| compound | symmetry | case | theory | remark | result |
|---|---|---|---|---|---|
| amorphous In-Ga-Zn oxide (In:Ga:Zn = 2:2:1) | - | O atom (of a hydroxyl; neighbours Ga at 1.82 Å (which has 4 O), In at 2.13 Å (6 O); H at 1.010 Å; 1.01 Å from the defect) at interstitial H (charge +1; as a hydroxyl; nearest metals Ga at 2.3 Å, Ga at 2.3 Å, Zn at 2.4 Å, Zn at 2.5 Å and In at 2.6 Å), 1 eV broadening, energy scale calibrated to ZnO's measured peak | r2SCAN with a full core hole | not checked against measurements; a learned potential made the glass; includes a lasting rearrangement of the glass | O K-edge XAS peak cross-section (1st of 3 peaks) 0.84 Mb; O K-edge absorption cross section at the 2nd of 3 peaks 1.43 Mb; absolute height of the 3rd of 3 oxygen K-edge absorption peaks 0.52 Mb |
| the reaction Ru(C2H5)Cp(CO)2* + O* → Ru(C2H4)Cp(CO)2* + OH* on Ru(10-15) | - | - | RPBE//rev-vdW-DF2 | - | ETS − EIS, with the reactants adsorbed separately as the initial state 2.21 eV |
| Cu | Fm-3m, cubic | substitutional tellurium dopant (Te_Cu) | r2SCAN + defect scattering theory | - | residual resistivity per atomic percent in the dilute limit 7.30 μΩ cm per at.% |
| a-InGaZnO (In:Ga:Zn = 1:1:4) | - | O atom (neighbours Ga at 1.90 Å (which has 4 O), Zn at 1.94 Å (4 O), Zn at 1.98 Å (3 O), Zn at 2.06 Å (4 O); 3.45 Å from the defect) at an O vacancy (charge 0; the missing O was bonded to 4 Zn; nearest metals Zn at 1.5 Å, Zn at 1.8 Å, Zn at 1.9 Å, Zn at 2.8 Å and Zn at 3.3 Å) | r2SCAN with a full core hole | such values missed their lab check; a learned potential made the glass | ΔE_onset (O K-edge XAS, relative to the same atom without the defect) 0.30 eV; shift of the intensity-weighted mean energy of the O K-edge absorption vs. the same atom with the defect absent 0.05 eV |
| bare Si(100), with buckled dimers (p(2×2)) | - | N atom (bonded to 2 C, and to Si of the surface) of intact adsorbed pyridine, coverage 0.85 per nm² | PBEsol ΔSCF on r2SCAN+rVV10 geometries | less sure, as electrons probably drifted into a level that the hole pulls down | BE(N 1s) relative to E_vac of the surface prior to adsorption (single-line experimental calibration) 405.34 eV |
| gas-phase reaction Mo(thd)3 + H2 → MoH(thd)2 + Hthd | - | thd: 2,2,6,6-tetramethyl-3,5-heptanedionato | transition-state theory on ωB97M-V//PBE0-D3(BJ) | not checked against measurements; the saddle lies below the separated products; oxidative addition wasn't searched | log10 of the pseudo-first-order rate coefficient (s⁻¹) at 200 °C under 100 Pa of the co-reactant -11.4; log10 of the pseudo-first-order rate coefficient (s⁻¹) at 300 °C under 100 Pa of the co-reactant -8.8; log10 of the pseudo-first-order rate coefficient (s⁻¹) at 400 °C under 100 Pa of the co-reactant -6.9 |
| amorphous InGaZnO4 with 6.9 OH per nm² | - | reaction [C4H9S]* + Ru(tmm)(CO)3 → [C4H9S]Ru(tmm)(CO)2* + CO (Ru(tmm)(CO)3 = tricarbonyl(trimethylenemethane)ruthenium) at a full inhibitor layer of butanethiol (bound by BuSH + OH* → C4H9S* + H2O; 5.2 per nm²), 1.16 nm² cell, gas at 10 Pa | transition-state theory on r2SCAN+rVV10 | not checked against measurements; a higher saddle may lie on the way; from a constrained structure, not a true saddle; one patch of a glass that a learned potential made; the slab has a lower form; with estimated vibrations | base-10 logarithm of the per-site net rate in s⁻¹ at 150 °C, assuming no competing reactions -29.8; base-10 logarithm of the per-site net rate in s⁻¹ at 250 °C, assuming no competing reactions -24.3; base-10 logarithm of the per-site net rate in s⁻¹ at 350 °C, assuming no competing reactions -20.5 |
| amorphous-phase Ga2O3 | - | O atom (bonded to 4 Ga; 2.89 Å from the defect) at an O vacancy holding two H (charge 0; as two H on metals; the missing O was bonded to 3 Ga; nearest metals Ga at 1.6 Å, Ga at 1.8 Å, Ga at 2.7 Å, Ga at 2.8 Å and Ga at 3.4 Å) | LAK on r2SCAN geometries | such values missed their lab check; a learned potential made the glass | ¹⁷O quadrupolar coupling constant C_Q -1.54 MHz |
| aqueous species CH2O2 | - | singlet, protonated at carboxyl O; ligand, in any protonation state: formate | B3LYP-D4/C-PCM with no outer waters | - | highest normal-mode frequency (harmonic) 3670 1/cm |
| Cl-covered Ge(110) | - | reaction GeH4(g) + Cl* → H* + GeH3Cl(g) (exchange with a surface group; the two bonds swap partners) at a surface Ge atom, 1.36 nm² cell | r2SCAN+rVV10 | includes the strain of a crowded layer | ZPE correction to the activation barrier, relative to the adsorbed state -0.01 eV; ΔE_ZPE of the TS with respect to the separated reactants 0.01 eV; ΔE_ZPE of adsorption, prior to reaction 0.02 eV; zero-point energy correction to the reaction energy from the separated reactants to the separated products 0.02 eV |
| amorphous ternary oxide containing gallium and zinc in a mole ratio of 5 to 1 | - | Zn atom (bonded to 4 O; 2.39 Å from the defect) at interstitial H (charge -1; as a hydroxyl; nearest metals Ga at 2.3 Å, Zn at 2.4 Å, Ga at 2.5 Å, Ga at 2.6 Å and Ga at 2.7 Å) | DFT (r2SCAN) | not checked against measurements; a learned potential made the glass; metals trap two of the electrons, and in HSE06 such forms are almost never as stable as charge +1; includes a lasting rearrangement of the glass; without the cell's charged background, about 0.2 eV higher per unit of positive charge; with the core hole its sign may differ | initial-state Zn 1s core-level shift (CLS) from the mean Zn binding energy in the defect-free film -0.18 eV; Zn 1s binding energy shift in the initial-state approximation, relative to the same atom without the defect 0.14 eV |
| In(NMe2)3 adsorbed on hydroxylated wurtzite ZnO(0001), with 5.6 bridging OH per nm² | - | coverage 0.92 × 10¹⁴ cm⁻², molecular state | HSE06-D3//r2SCAN+rVV10 | not checked against measurements; the slab has an unscreened polarization field; counts from the monomer, though the vapour can be largely dimers; a bond of the surface opens | E_slab+ads − E_slab − E_ads,free -3.88 eV |
| uncharged aqueous species [In(C6H5O7)(H2O)3] | - | octahedral, singlet, ligand bound by 1 alcohol O and 2 carboxyl O, protonated at carboxyl O; ligand, in any protonation state: citrate | ωB97M-V/SMD//B3LYP-D4 with no outer waters | - | ε_HOMO -9.616 eV; LUMO energy (may be a diffuse state) 0.185 eV; continuum solvation energy -383.9 kJ/mol; μ 28.88 D |
| short-circuited SrRuO3/PbTiO3/SrRuO3 (001) capacitor with a tetragonal P4mm film and RuO2-terminated electrodes | - | 21 cation planes thick, ending in PbO, cubic perovskite SrRuO3 strained to fit the film, abrupt single-domain model, at the interface that the polarization points toward | r2SCAN+rVV10 | not checked against measurements | vertical distance between the outermost film cations and the electrode's surface plane 1.69 Å; rumpling of the electrode's first atomic plane 0.13 Å; σ_Bader (electrode half next to the interface) -3.03 e/nm²; mean Bader charge q_Bader of the film's outermost O -1.16 e; largest outward offset of the film's O from its terminal cation layer -0.34 Å |
| the Σ3 (22-1)/(001)[1-10] asymmetric tilt grain boundary in fcc Al | - | - | DFT (r2SCAN) | not checked against measurements | work of separation, W_sep 1.67 J/m^2 |
| O⁻ formation from gaseous H2NO by electron-induced ion-pair dissociation, leaving NH2⁺ | - | - | B2GP-PLYP-D3(BJ)//ωB97X-D3(BJ) | not checked against measurements | reaction threshold energy from thermochemistry at 0 K 13.41 eV |
| CC(O)CC(C)O(a) → CC(O)CCO(a) + C(a) on the molybdenum (321) surface | - | - | r2SCAN+rVV10//rev-vdW-DF2 | the same calculation in rev-vdW-DF2 missed its lab check | energy barrier for the surface reaction from the adsorbed initial state 1.21 eV |
| vitreous Al2O3 | - | reaction Al-O + CH3OH → Al-OCH3 + H-O of one molecule with one Al-O bond, one typical site with d(Al–O) = 1.91 Å, CN(attacked Al) = 5 O, CN(leaving O) = 4 Al, ∠Al–O–Al = 91°, 92° and 156° to this bond | rev-vdW-DF2 on r2SCAN+rVV10 geometries | barely checked against measurements; a learned potential made the glass; other bonds change too; probably about 0.2 eV too low, to judge by coupled cluster on molecules; the search is unsure in glasses with a metal; the attacked bond doesn't fully break; includes a lasting rearrangement of the glass | E(TS) − E(free molecule) − E(empty glass) 4.42 eV |
| free-standing (101) slab of polar orthorhombic (Pca21) Hf0.5Zr0.5O2 with 6 cation layers | - | c-axis polarization, alternating hafnium and zirconium planes, uptake of 1 OH⁻ per 37 Å² on the positive face and as many H⁺ on the negative face | r2SCAN+rVV10 | not checked against measurements | Δd_1,2/d_bulk (cation layers counted from the positive-polarization face) -9.8 %; Δd_2,3/d_bulk (cation layers counted from the positive-polarization face) 2.0 %; Δd_3,4/d_bulk (cation layers counted from the positive-polarization face) -1.0 %; Δd_4,5/d_bulk (cation layers counted from the positive-polarization face) 4.7 %; Δd_5,6/d_bulk (cation layers counted from the positive-polarization face) -10.7 % |
| the gas-phase reaction [GaH2(NMe2)]2 → 2 GaH2(NMe2) | - | - | ωB97M-V//PBE0-D3(BJ) | not checked against measurements | dissociation enthalpy at 298 K 187.6 kJ/mol; ΔG (298 K, 1 bar) 131 kJ/mol; ΔG (500 K, 1 bar) 92 kJ/mol; ΔG (700 K, 1 bar) 54 kJ/mol |
| Be-substituted polar orthorhombic HfO2 with Be on 3.12% of cation sites and 1.56% of the O sites vacant to compensate it | - | (001) growth plane, 0% biaxial strain, disorder represented by a single quasi-random Hf31BeO63 supercell | r2SCAN+rVV10 | - | mass density 10.260 g/cm3; effective phonon frequency of the polar modes 309 1/cm |
| PH3–MoSi2(110) adsorption system (tetragonal substrate, molybdenum/silicon surface termination) | - | - | rev-vdW-DF2 | this method missed its lab check | chemisorption or physisorption energy (negative if bound) -1.55 eV |
| single V atom on freestanding pristine graphene | - | - | r2SCAN+rVV10 | not checked against measurements; assumes that the spin changes freely | through-sheet diffusion barrier from where the atom lands 6.71 eV |
| β-Si3N4 | P63/m | Nb on Si's site, net spin 1 μB at charge -2 and 0 μB at charge -3 | DD-r2SCAN | one charge is never the lowest (negative U); one vibration describes it poorly; such barriers missed their lab check, and real ones can be far lower | electron capture barrier Eb (classical, CCD, initial charge state q = -2) 0.33 eV |
| surface decomposition of AlHF2* to AlHF* + F* on the Al termination of RuAl(100) | - | - | harmonic transition-state theory on RPBE//rev-vdW-DF2 | - | log10 k_fwd (s⁻¹) at 200 °C 3.8; log10 k_fwd (s⁻¹) at 300 °C 5.4; log10 k_fwd (s⁻¹) at 400 °C 6.5; log10 of the reverse rate coefficient in s⁻¹ per surface site at 300 °C, for unit coverages of the reacting species 7.9; log10 of the reactive sticking coefficient at 300 °C 0.0 |
| GaAs | - | hydrogen–hydrogen complex (H_i–H_i), charge 0, atom: As with 4 Ga at 2.45 to 2.48 Å, 2.8 Å from the defect | HSE06 ΔSCF on r2SCAN geometries | such values missed their lab check; one k-point can split like atoms by about 0.3 eV | binding-energy shift of the As 3d photoemission peak from its position in the defect-free material -0.04 eV |
| CNH2(ads) → NH2(ads) + C(ads) on mixed-terminated (Al/Rh) RhAl(110) | - | - | harmonic transition-state theory on optB88-vdW//rev-vdW-DF2 | the same calculation in rev-vdW-DF2 missed its lab check on barriers | log10 k_fwd (s⁻¹) at 200 °C -2.9; log10 k_fwd (s⁻¹) at 300 °C -0.1; log10 k_fwd (s⁻¹) at 400 °C 1.9; log10 of the reverse rate coefficient in s⁻¹ per surface site at 300 °C, for unit coverages of the reacting species 6.7 |
| TiSi2 | Fddd, orthorhombic | silver diffusion via vacancies, replacing silicon, with a silicon-site vacancy as its partner, axes labelled in order of increasing length a, b, c | PBEsol on r2SCAN geometries | the same calculation in r2SCAN missed its lab check | Q at fixed vacancy concentration 0.50 eV |
| W | Im-3m | in tension along [211], other stresses relaxed | DFT (r2SCAN) | - | separation of the neighboring tungsten atoms pulled apart most under tensile loading to 12.5% strain 3.056 Å; separation of the neighboring tungsten atoms pulled apart most under tensile loading to 15% strain 3.112 Å; separation of the neighboring tungsten atoms pulled apart most under tensile loading to 16.2% strain 3.134 Å; separation of the neighboring tungsten atoms pulled apart most under tensile loading to 17.5% strain 3.156 Å; separation of the neighboring tungsten atoms pulled apart most under tensile loading to 18.8% strain 3.175 Å; separation of the neighboring tungsten atoms pulled apart most under tensile loading to 20% strain 3.181 Å |
| CuAu-I ordered InGaAs2 | - | copper substituting for gallium (Cu_Ga), atomically ordered alloy, global-minimum geometry for each charge state q | DD-r2SCAN | not checked against measurements | lowest principal value of the force dipole tensor at defect charge q = -1, Fermi level at the top of the valence band (positive when it dilates the crystal) -3.6 eV; P2 (principal elastic dipole components ordered P1 ≤ P2 ≤ P3, positive = expansive), q = -1, EF = E_VBM -1.8 eV; maximum eigenvalue of the elastic dipole tensor Pij for q = -1 and EF = E_VBM (positive = expansive) -1.8 eV |
| non-crystalline SiO2 with 4.1 surface OH groups per square nanometer | - | reaction C2H5O* + H2 → EtOH + H* at a full inhibitor layer of ethanol (bound by EtOH + OH* → C2H5O* + H2O; 3.4 per nm²), lateral cell area 1.45 nm², under 10 Pa of gas | transition-state theory on ωB97M-V//r2SCAN+rVV10 | r2SCAN+rVV10 missed its lab check on layers' densities and losses; one patch of a glass that a learned potential made; the saddle covers only part of the step; the slab has a lower form | Ea(from adsorbed state, 250 °C) in the Arrhenius rate law 2.36 eV; common logarithm of the forward reaction rate coefficient (per second, from the adsorbed state) at 250 °C -12.6; log kb (base 10, backward reaction, s⁻¹) at 250 °C -0.9; log10 of the probability of reaction per gas-surface collision at 250 °C -24.6 |
| cubic diamond (C) | - | substitutional copper dopant (Cu_C), charge state -1, 2 unpaired electrons, free-carrier scattering neglected, defect concentration 1 × 10²⁰ cm⁻³ | r2SCAN + T-matrix and Boltzmann transport | this method missed its lab check on dopants that give free carriers; leaves out scattering by the defect's spin or reorientation; rough, as its spin state depends on the k-points | reduction in lattice thermal conductivity at room temperature 82 %; excess thermal resistivity at room temperature 1.9 m K/kW |